Simulation summary

[LDA] Y2AlN3 (#71): mean atomic volume = 12.3 Å³/atom